rhombohedral UKF₆ (112̄0) surface (R3̄, #148), t_film = 7.7 Å by EV93 => highest spin moment of any atom 1.073 μB
monoclinic Ru₂Y₅O₁₂ (C2/m, #12) by HSE06 (remark: doubtful: differences from other cells or methods may come from unequal k-meshes, smearings or other settings) => highest spin moment of any atom 1.399 μB
AlCoAg₂F₇ weberite by r2SCAN+rVV10 => highest spin moment of any atom 2.704 μB
H4MnAs3NS6 (R3) by optPBE-vdW => highest spin moment of any atom 4.255 μB
trigonal BiNa₃ (P3̄c1, #165), Ge dopant on a Bi site (Ge_Bi), 1-in-6 replacement by AM05 (remark: doubtful: differences from other cells or methods may come from unequal k-meshes, smearings or other settings) => highest spin moment of any atom 0.217 μB
orthorhombic V₂CaO₅ (Pmmn, #59) by PBEsol+SOC (remark: not the ground state) => highest spin moment of any atom 0.966 μB, largest magnitude of the atomic orbital moment μL 0.018 μB
KIrF6, (11-20) film, about 8 Å thick (on the ordered crystal's own axes) by HSE06 => highest spin moment of any atom 1.393 μB
rhombohedral OsBaF₆ (R3̄m, #166) by r2SCAN+rVV10 => highest spin moment of any atom 1.206 μB
CoMnS3 (P21/m) by HISS => highest spin moment of any atom 3.753 μB
Ag2ZnCoTeO6 (C2) by r2SCAN+rVV10 => highest spin moment of any atom 2.670 μB
α-V₂Zn₃O₈, Zr dopant on a vanadium site (Zr_V), 1-in-4 replacement by r2SCAN => highest spin moment of any atom 0.116 μB
CrW, (001)-oriented film, roughly 13 Å in thickness, a {110} face of the cubic parent, outermost chromium substituted with manganese by PBEsol (remark: doubtful) => highest spin moment of any atom 0.321 μB
triclinic V₂NiF₁₂ (P1̄, #2), atomically thin sheet, N = 2 layers by r2SCAN+rVV10 => highest spin moment of any atom 1.754 μB
monoclinic ReTl₂Br₆ (C2/m, #12), atomically thin sheet, N = 2 layers by HSE06 (remark: not the ground state) => highest spin moment of any atom 2.228 μB
UO2Br (Cmcm) by rev-vdW-DF2+U => highest spin moment of any atom 1.078 μB
K2NaCrF6 (Fm-3m), (110) surface, 5.8 Å film by PBEsol => highest spin moment of any atom 2.446 μB